Simulation summary

[r2SCAN+rVV10] SiH4/α-quartz SiO2(0001) (9.7 F nm⁻²), coverage 0.70 × 10¹⁴ cm⁻², molecular state: distortion energy of the surface on adsorption = 0.00 eV, adsorbate deformation energy = 0.00 eV, adsorbate-surface interaction energy E_int at the adsorbed geometry = -0.17 eV, nonlocal correlation contribution to the adsorption energy (dispersion) = -0.11 eV, change in zero-point vibrational energy on adsorption = 0.04 eV, largest harmonic wavenumber of the adsorbed species = 2248 cm^-1
[r2SCAN+rVV10] GaMe3 adsorbed on Si(100)-(2×1), with one F on each dimer atom, coverage 0.85 per nm², intact (remark: at best metastable, as a reacted form is lower in r2SCAN+rVV10): distortion energy of the surface on adsorption = 0.12 eV, adsorbate deformation energy = 0.01 eV, adsorbate-surface interaction energy E_int at the adsorbed geometry = -0.61 eV, nonlocal correlation contribution to the adsorption energy (dispersion) = -0.36 eV